Simulation summary

2D heterostructure PtS₂/InSe
functional: HSE06 with r²SCAN's spin-orbit shift
computed energy gap of InSe: 2.39 eV
computed energy gap of PtS₂: 2.62 eV

Co₂Al₉(001)/NdCd(100) interface
functional: r²SCAN+rVV10
ideal work of separation (W_sep): 2.61 J/m²
shortest distance across the interface: 2.46 Å
work function difference (Co₂Al₉ minus NdCd): 1.54 eV

TmTl(110)/Rb₂Te(110), coincidence cell 3
functional: r²SCAN+rVV10 with HSE06 band edges
remark: this method failed a lab check: a barrier's change between two metals on one substrate; 4f levels left out
n-type Schottky barrier: 0.137 eV
p-type Schottky barrier: 2.38 eV

BaTe₂(112)/HfSe₂(0001) interface
functional: r²SCAN+rVV10
ideal work of separation (W_sep): 0.359 J/m²
shortest distance across the interface: 3.32 Å
interface dipole potential: -1.01 eV

cubic ZnS(110) on Bi₂GeTe₄(0001)
functional: r²SCAN+rVV10 with HSE06 band edges
valence band offset (ZnS relative to Bi₂GeTe₄): -1.34 eV
conduction band offset (ZnS relative to Bi₂GeTe₄): 1.72 eV

LaOF(001) on tetragonal BaTiO₃(100)
functional: r²SCAN+rVV10 with HSE06 band edges
valence band offset (LaOF relative to BaTiO₃): 0.803 eV
conduction band offset (LaOF relative to BaTiO₃): 3.91 eV

Ni₅Ge₃(100)/Y₂SiO₅(101̄) interface
functional: r²SCAN+rVV10
remark: this method failed a lab check: work of separation
ideal work of separation (W_sep): 1.36 J/m²

Te₃SeO₈(001)/HfS₂(0001) interface
functional: r²SCAN+rVV10
ideal work of separation (W_sep): 0.218 J/m²
shortest distance across the interface: 3.11 Å
interface dipole potential: -0.00566 eV